## C5H10N10O2 (P-1), at 0.5 GPa
AK13 results
computed lowest direct band-gap energy E_dir: 3.938 eV

## SnMg2Se4 (Fd-3m)
mTASK results
effective mass of electrons: 0.09 m_e